Crystal & System & Method & Remark & IE of occupied level 1, numbered from the top with degenerate levels merged [eV] & IE of occupied level 2, numbered from the top with degenerate levels merged [eV] & IE of occupied level 3, numbered from the top with degenerate levels merged [eV] & IE of occupied level 4, numbered from the top with degenerate levels merged [eV] & IE of occupied level 5, numbered from the top with degenerate levels merged [eV] & IE of occupied level 6, numbered from the top with degenerate levels merged [eV] \\
\hline
gaseous YPhCl2 & name: dichloro(phenyl)yttrium & G0W0@ωB97X-D3(BJ)//ωB97X-D3(BJ) & not checked against measurements & 9.5 & 9.5 & 9.8 & 11.3 & 11.5 & 11.9 \\